Simulation summary

crystal; symmetry; functional; remark; enthalpy of mixing ΔH_mix from the F4̄3m end members GaN and ScN [meV/atom]
Sc5GaN6; Cm; TM; -; 40.13
ScGaN₂; No. 1; HSE06 hybrid DFT; doubtful: it includes the strain energy of another functional's geometry; 68.41